crystal & case & functional & remark & binding energy E$_{b}$ of the carbon 1s level with respect to the Fermi energy after calibration to one experimental line [eV] \\
\hline
Ru(0001), with a quarter layer of O in hcp hollows (2×2) & C atom (in C14H17Ru; bonded to 2 H and C, and to 2 Ru of the surface) of the adsorbed product of the step Ru(EtCp)2 → C14H17Ru* + H* (Ru(EtCp)2 dissociates at a C-H bond of an ethyl's CH3), coverage 0.99 per nm² & r²SCAN ΔSCF on r²SCAN+rVV10 geometries & its lab check passed, but had no case like this; the product may have lower forms & 283.49 \\